NbRuSi2 (space group P4/nmm) / DFT (r2SCAN) / average volume per atom: 14.9 Å3/atom
tetragonal Mo$_4$CuGa (space group I422, #97) / PET-OMat-S (machine-learned potential) / average volume per atom: 15.2 Å3/atom